First-principles data

Task: estimate the r2SCAN+rVV10 result for the reaction O-WCl4* + AlMe3 → O-WMeCl3* + AlMe2Cl (ligand swap with a co-reactant; following O-H* + WCl5 → O-WCl4* + HCl; the grafted W is bonded to one O and one OH of the surface) on α-cristobalite SiO2(101) with 4.9 Q3 silanols (single Si-OH) per nm² (1.63 nm² slab cell) (remark: not checked against measurements).
Answer: adsorption energy before reaction (negative if bound) -1.07 eV, energy of the separated products relative to the separated reactants -0.60 eV, reaction energy at the most stable site found, from separated reactants to separated products -0.68 eV, reaction energy from separated reactants to adsorbed products, before desorption -1.97 eV and energy of desorption of the gaseous product 1.37 eV

Q: What does HSE06-D3(BJ)//r2SCAN+rVV10 give for the ligand transfer F* + AlCl(CH3)2 → CH3* + AlFCl(CH3), which hands CH3 to a top Hf atom (originally bonded to 5 F and 3 O) on F-covered monoclinic HfO2(-111), 18.3 F atoms/nm² (lateral cell area of 1.31 nm²) (remark: not checked against measurements; the starting site has a lower form; the surface is metastable, as it has a lower form)?
A: The adsorption energy before reaction (negative if bound) is -1.58 eV.